Simulation summary

## N_O defect in a-In-Ga-Zn-O with a cation ratio of In:Ga:Zn = 1:1:2, substitution at O sites coordinated to 2 Ga and 1 Zn, mean of 4 sites
DFT-HSE06 results
remark: a learned potential made the glass; not checked against measurements, and a related check on crystals missed
transition level above valence band (+1/-1): 1.57 eV

## B4C in Cm, substitutional Cl impurity at the C site, substitutional site 2a, coordination number 4 with B ligands, mean bond length at the site 1.56 Å
r²SCAN with HSE06 band edges results
remark: an unsure finite-size correction; the host's gap may be too narrow
transition level above valence band (+3/+2): 0.66 eV
transition level below conduction band (+3/+2): 3.14 eV

## α-GeTe, substitutional B impurity at the Ge site
DFT-HSE06 results
remark: spin-orbit coupling matters here, and is left out; this method missed its lab check
transition level above valence band (+1/0): 0.44 eV
transition level below conduction band (+1/0): 0.28 eV

## zinc-blende GaAs, substitutional Pt impurity at the Ga site, total spin moment of 2 μB in the +1 charge state and 3 μB in the 0 charge state
HISS results
remark: the spin is unsure; this method missed its lab check
transition level above valence band (+1/0): 0.20 eV
transition level below conduction band (+1/0): 1.52 eV

## MgO in Fm-3m, Pt on Mg's site, in its lowest form at each charge
DD-r²SCAN results
remark: not checked against measurements
transition level above valence band (+1/0): 4.23 eV
pressure coefficient of the transition level's height above the valence band (+1/0): 16 meV/GPa
pressure coefficient of the transition level's depth below the conduction band (+1/0): 49 meV/GPa

## 4H-SiC in P63mc, substitutional W impurity at the Si site, at a cubic (k) Si lattice site, total spin moment 0 μB in the +2 charge state and 1 μB in the +1 charge state
DFT-HSE06 results
transition level above valence band (+2/+1): 1.03 eV
transition level below conduction band (+2/+1): 2.11 eV

## ordered In0.75Al0.25As in P-43m, substitutional Cr impurity at the In site, ordered alloy
DFT-HSE06 results
remark: spin-orbit coupling matters here, and is left out; less sure for a partly filled d or f shell; this method missed its lab check
transition level above valence band (0/-1): 0.54 eV
transition level below conduction band (0/-1): 0.49 eV

## an adatom of Au on the Se face on free-standing monolayer WSSe (Janus 2H)
r²SCAN+rVV10 results
remark: such values missed their lab check
transition level above valence band (+1/0): -0.04 eV
transition level below conduction band (+1/0): 1.89 eV
transition level relative to the vacuum level (+1/0): -5.71 eV
transition level above valence band (0/-1): 1.43 eV
transition level below conduction band (0/-1): 0.42 eV
transition level relative to the vacuum level (0/-1): -4.24 eV

## interstitial O in non-crystalline Ga2O3, site that at defect charge 0 hosts a peroxo group, with two O–Ga bonds of 1.95 and 1.97 Å from one O and two of 1.91 and 2.03 Å from the other
DFT-HSE06 results
remark: a learned potential made the glass; not checked against measurements, and a related check on crystals missed; one site in one model
transition level above valence band (0/-2): 1.98 eV

## 2H-WS2, substitutional Hf impurity at the W site
DD-RSH-CAM results
remark: spin-orbit coupling matters here, and is left out; less sure for a partly filled d or f shell
transition level above valence band (0/-1): 0.27 eV
transition level below conduction band (0/-1): 1.35 eV
transition level above valence band (-1/-2): 0.79 eV
transition level below conduction band (-1/-2): 0.83 eV

## wurtzite AlN, substitutional Ir impurity at the Al site
G₀W₀@r²SCAN + r²SCAN relaxation energies results
remark: spin-orbit coupling matters here, and is left out; less sure for a partly filled d or f shell; the host's gap may be too narrow; not converged with the cell's size; not checked against measurements
transition level above valence band (+2/+1): 1.82 eV

## B-Ta2O5 in C2/c, substitutional Ir impurity at the Ta site
DFT-HSE06 results
remark: spin-orbit coupling matters here, and is left out; less sure for a partly filled d or f shell; a charge may not be stable; the host's gap is unsure
transition level above valence band (+3/+2): 0.51 eV
transition level below conduction band (+3/+2): 4.25 eV
transition level above valence band (+2/+1): 0.72 eV
transition level below conduction band (+2/+1): 4.04 eV

## zinc-blende GaP in F-43m, interstitial Mg
r²SCAN with HSE06 band edges results
remark: a lower state may be missing
transition level above valence band (+2/0): 1.74 eV
transition level below conduction band (+2/0): 0.52 eV

## an adatom of S on free-standing monolayer SnS (puckered)
DFT-HSE06 results
remark: one charge is never the lowest in HSE06 (negative U); an unsure charge correction; such values missed their lab check
transition level above valence band (+2/+1): 0.29 eV
transition level below conduction band (+2/+1): 1.94 eV
transition level relative to the vacuum level (+2/+1): -4.92 eV

## wurtzite ZnO in P63mc, substitutional Cl impurity at the O site
HSE06 + a hydrogenic model with r²SCAN's band mass results
remark: the host's gap may be too narrow; this method missed its lab check
transition level above valence band (+1/0): 2.51 eV
transition level below conduction band (+1/0): 0.03 eV

## B3 AlSb, substitutional Te impurity at the Sb site
DFT-HSE06 results
remark: a charge may not be stable; spin-orbit coupling matters here, and is left out; this method missed its lab check
transition level above valence band (+1/-1): 1.69 eV
transition level below conduction band (+1/-1): 0.07 eV